Simulation summary

According to HISS, ZrV2S2Se4 (#5) has a maximum local spin moment of 1.799 μB.
According to AM05, ordered Mg0.5Hg0.5S (#141) has a mean atomic volume of 19 Å³ per atom.
At the HSEsol level, rock-salt PbSe (Fm-3m) shows a maximum phonon frequency at Γ (simulation cell) of 154.3 cm-1.
According to r2SCAN+SOC, Ba5SrZn2 (I4/mmm) has an E_f of -0.1 eV per atom.
At the DFT-r2SCAN level, Rb2AsOF5 (#107) ((110) plane strained biaxially by +1%, remaining dimensions unchanged) shows a frequency of the lowest Γ-point optical mode (negative values denote imaginary frequencies) of 53.43 cm-1, an orientationally averaged electronic relative permittivity ε_r,∞ of 2.023 and a directionally averaged long-wavelength refractive index of 1.422.
According to DFT (LDA), GaPOS3 (#1) has an E_f of -1.0 eV per atom.
At the DFT-PBEsol level, silver bismuth tungstate (#2) shows an incompressibility of 87 GPa.
According to DFT-r2SCAN, Ni6In5Sn (R32) (+0.75% shear strain between [0001] and [1-100]) has a frequency of the lowest Γ-point optical mode (negative values denote imaginary frequencies) of 65.84 cm-1.
According to DFT-PBEsol, β-gallium sesquioxide has a frequency of the lowest Γ-point optical mode (negative values denote imaginary frequencies) of 106.0 cm-1, a mean phonon thermal conductivity κ_ph at a temperature of 300 K of 16.19 W/(m K) and an average lattice thermal conductivity of the isotopically pure crystal at 300 K of 16.35 W/(m K). As measured, Ga2O3 (C2/m) has a thermal conductivity of 0.2 W/(cm K) (β).
At the DFT-PBEsol level, NaNbO3 (R3m) shows a maximum phonon frequency at Γ (simulation cell) of 931.8 cm-1.
According to DFT-PBEsol, LiGa3As2Te2 (P-4m2) has a calculated E_gap of 0.6 eV.
At the r2SCAN+rVV10 level, Pb7S2Se3Te2 (R3m) shows a m_h* (harmonic average over directions) of 0.858 m_e.
According to HISS+SOC, ordered In0.5Al0.5As0.5Sb0.5 (#25) (uniaxial strain ε = +1.2% along [010]) has a calculated E_gap of 1.1 eV.
At the DFT-HSE06 level, Ba4N2FBr (#166) shows an incompressibility of 45 GPa.
At the DFT-r2SCAN level, half-Heusler ZrPtSn (uniaxial strain ε = -3% along [001]) shows a calculated minimum vertical band gap of 1.771 eV.
According to DFT-PBEsol, ordered Mg0.2Cd0.8S (#160) (-2.4% equibiaxial strain in (11-20)) has a strain energy of 7.592 meV atom⁻¹ and a direction-averaged in-plane stress σ_ip (positive for tension) of -2.059 GPa.
According to DFT-PBEsol, ordered Ta0.5Nb0.5N (#174) (cell parameters taken from TaWN2) has a density of states N(E) averaged over approximately E_F ± 0.4 eV of 0.165 states/eV per atom.
According to DFT-HSE06, ordered In0.25Al0.75Sb (#156) has a mean atomic volume of 31 Å³ per atom.
At the MACE-MPA-0 (machine-learned potential) level, AgAlSe2 (R-3m) shows an E_f of -0.5 eV per atom.
According to DFT-PBEsol, TaTiSi2As2 (P4mm) (on the lattice of TaVSi2As2) has a density of states N(E) averaged over approximately E_F ± 0.2 eV of 0.264 states/eV per atom, a ħω_p (directional average) of 3.685 eV, an ab-plane unscreened plasma frequency of 4.224 eV, a c-axis unscreened plasma energy of 2.247 eV, an orientation-averaged ρλ product of 19.53 10⁻¹⁶ Ω m² and a ρλ figure of merit for basal-plane transport of 15.05 10⁻¹⁶ Ω m².
According to r2SCAN-L, ordered Zr0.5Ti0.5MoSi (#99) has a density of states N(E) averaged over approximately E_F ± 0.2 eV of 0.646 states/eV per atom.
At the PET-OMAD-S (machine-learned potential) level, ordered Sc0.25Ga0.25Al0.5N (#10) (remark: without LO-TO splitting) shows a maximum zone-center phonon frequency (no LO-TO splitting) of 688 cm-1.
At the DFT-PBEsol level, BaZnBO3F (#174) ((11-20) plane strained biaxially by +3%, remaining dimensions unchanged) shows a calculated minimum vertical band gap of 4.028 eV.
According to SCAN, LiTlRuH6 (#149) (remark: doubtful: it includes the strain energy of another functional's geometry) has an E_f of 0.0 eV per atom.